Computed values

Calculations on Hg₂CdSSe₂ (Cmc2₁) with HSE06 yield a calculated Eg of 0.64 eV.
Calculations on Al₅Ag (C2/m) with r2SCAN+rVV10 yield a cell volume per atom of 16.2 Å³ per atom.